RuF* on B-precovered Ru(0001), 23.6 B nm⁻², periodic surface cell of 1.02 square nanometres
functional: rev-vdW-DF2
remark: the layer has a lower arrangement that the search missed; the search may have missed a lower arrangement of the layer
nearest-neighbour Ru_ads–B_surf distance: 2.06 Å
shortest adsorbate-surface Ru-Ru bond length: 2.62 Å
nearest-neighbour F_ads–B_surf distance: 1.42 Å
intramolecular Ru–F bond length of the adsorbed species: 2.33 Å